Calculated properties

At the DFT-r2SCAN level, tetragonal Hf<sub>4</sub>AgAu (P4/mmm, no. 123) shows a volume of 20.4 Å³ per atom.

According to DFT-r2SCAN, hexagonal MgNi<sub>2</sub> (P6<sub>3</sub>/mmc, no. 194) has a unscreened plasma energy of free electrons of 4.21 eV, a least unscreened plasma energy over polarisations of 3.71 eV, a lowest plasmon of 10.90 eV, a plasmonic quality −ε1/ε2 at 633 nm of 0.44, a sunlight absorbed by an opaque piece of 34 % and a daylight through a 10 nm film of 25 %.

According to r²SCAN+rVV10, monoclinic C<sub>8</sub>H<sub>6</sub>N<sub>2</sub>O (P2<sub>1</sub>/c, no. 14) has an electrons per atom (filled shells, N 2p) of 3.3 and a band centre from the valence band top (filled shells, N 2p) of -4.00 eV.

According to r²SCAN+U, trigonal TlFeTeO<sub>6</sub> (P-31c, no. 163) has a net magnetic moment of 0.00 μB per atom.